Formula & Symmetry & Case & Theory & Remark & Result \\
\hline
Ca4As2ClI & R-3m & - & PBEsol & - & lowest optical phonon at the zone centre (negative if imaginary) 44.04 cm⁻¹; mean electronic relative permittivity 6.340; long-wavelength refractive index (mean over directions) 2.518; birefringence (extraordinary less ordinary index) -0.198 \\
BaScAl & P4/nmm & lattice fixed to that of BaScSn & revTPSS & - & density of states within about 0.2 eV of the Fermi level 0.708 states/eV per atom \\
GaAl3Sb4 & P3m1 & - & r2SCAN & doubtful & static dielectric constant 12.3 \\
YPdP & P6$_3$/mmc & (0001)-plane biaxial strain: +3% & PET-OMat-S (machine-learned potential) & - & lowest optical phonon at the zone centre (negative if imaginary) 22.18 cm⁻¹ \\